First-principles data

[DFT (PBEsol)] α-cristobalite SiO2(101) with 4.9 single silanols per nm², band of the Si-C stretch of CH2 bonded to C and Si (mixed with the symmetric Si-O stretch of O bonded to two Si; skeletal bend at Si bonded to C, two Cl and O; one mode per cell) at the reacting site after the step O-H* + Si(nPr)Cl3 → O-Si(nPr)Cl2* + HCl, 1.6 nm² cell (remark: not checked against measurements; the product may have lower forms; rough, from few k-points): infrared intensity (per cell, summed over both in-plane directions) = 63 km/mol